r²SCAN+rVV10 run on OH-terminated amorphous SiO₂ (4.1 OH nm⁻²), band of the O-H stretch of hydrogen-bonded OH bonded to Si (the lower in wavenumber of 2 such; one mode per cell) at the reacting site before the step O-H* + SiMe3(OMe) → O-SiMe2(OMe)* + CH4, A_cell = 1.5 nm² (remark: one small patch, and a learned potential made the glass) finished: average bond length for the stretching mode = 0.974 Å, Cartesian force constant of the bonded pair projected onto the bond axis = 42.7 eV/Å², hydrogen-bonded H···O separation = 1.70 Å